Calculated properties

We ran r²SCAN on the (100) face of BaCaNi3Ge2 (space group Pmma) (NM calculation) and found that its surface energy γ is 1.05 J/m^2.
When LaRhSiO5 (space group C2/c) (NM calculation) is calculated with r²SCAN, the calculated minimum vertical gap between the valence and conduction bands is 0.67 eV.
We ran r²SCAN+rVV10 on CuNbCO5 (space group C2/c) and found that its heat of formation is -1.85 eV atom⁻¹.
When CrNbO4 (space group I41md) is calculated with r²SCAN+U, the D_calc is 5.31 g/cm^3 and the energy above the convex hull of competing phases is 8 meV atom⁻¹.
We ran r²SCAN+U on Mn4SiO10 (space group P42/m) and found that its shear modulus is 139 GPa and its elastic modulus is 354 GPa.
We ran r²SCAN+D4 on Bi2Sb2S3 (space group R-3m) and found that its incompressibility is 32 GPa.
When AlGe (space group P2/c) is calculated with r²SCAN, the D_calc is 4.23 g/cm^3, the energy above the convex hull of competing phases is 27 meV atom⁻¹, the E_coh per atom is 3.71 eV atom⁻¹ and the D(E_F) is 0.20 per eV per atom.
We ran r²SCAN+rVV10 on the (010) face of alpha-KNO3 (space group Pnma) and found that its surface energy γ is 0.30 J/m^2.
We ran r²SCAN+U on LuCr2Mo5O12 (space group R3) and found that its heat of formation is -2.25 eV atom⁻¹.
When Cu2Mg5V2O12 (space group C2/m) is calculated with HSE, the calculated energy gap is 2.41 eV.
When the (100) face of V2SiO4 (space group Fd-3m) is calculated with r²SCAN, the surface energy γ is 1.76 J/m^2.
We ran r²SCAN+rVV10 on TaCO4 (space group I4_1/a) and found that its net magnetization is 0.00 μB/atom.
We ran r²SCAN on Ca6ZrSi4 (space group P-43m) and found that its heat of formation is -0.37 eV atom⁻¹.
We ran r²SCAN+rVV10 on HfP2Se6 (space group P-31c) and found that its net magnetization is 0.00 μB/atom.
When the (10-1) face of ThC (space group C2/m) is calculated with r²SCAN, the surface energy γ is 0.95 J/m^2.
When Ba4CaGe (space group R-3m) is calculated with r²SCAN, the largest atom-resolved magnetic moment is 0.44 Bohr magnetons, the spontaneous magnetization is 0.00 T, the absolute spin polarisation at the Fermi level is 0.00 % and the E(lowest non-FM order) − E(FM) is -67 meV per magnetic atom.